DFT results

PbHgSe2 (I-42d), at the lattice parameters of CdHgSe2
functional: PBEsol
calculated band gap E_g: 0.79 eV

ordered Rb0.5K0.5As3 (I422)
functional: HSE06
calculated band gap E_g: 0.00 eV

VAu3 (Pm-3m), at the lattice parameters of VPt3
functional: HSE06
remark: doubtful
Hill shear modulus: 41.07 GPa
aggregate Young's modulus Y (VRH): 115.5 GPa
isotropic Poisson ratio (VRH): 0.407
longitudinal acoustic velocity (polycrystalline average): 3.816 km s⁻¹
speed of sound (shear waves, polycrystal): 1.514 km s⁻¹
Debye temperature Θ_D from the average sound velocity: 207.7 K

Se2S (P21), at 2 GPa
functional: LDA
calculated direct gap E_g,dir: 1.110 eV

CsSrBi (P4/nmm), at 2 GPa
functional: r2SCAN
strong-absorption edge at α = 10 × 10⁴ cm⁻¹: 2.159 eV
reflectance at 589 nm: 30.28 %
refractive index at 589 nm: 3.395
589 nm extinction coefficient: 0.400
refractive index at 193 nm: 1.045
193 nm extinction coefficient: 1.203

ordered Cd0.625Hg0.375S (P3m1), (11-20) in-plane biaxial strain of -0.8%
functional: PBEsol
remark: doubtful: the gap is so narrow that the bands may be inverted
m_h* (harmonic average over directions): 0.161 m₀

CoNi3Al2 (P4mm)
functional: r2SCAN
N(E) within ~0.2 eV of E_F: 0.516 states/eV per atom
spin polarization around the Fermi energy: -15.19 %
largest atomic spin magnetic moment: 1.566 μ_B

Ta2Au3 (I4/mmm)
functional: SCAN
N(E) within ~0.2 eV of E_F: 0.533 states/eV per atom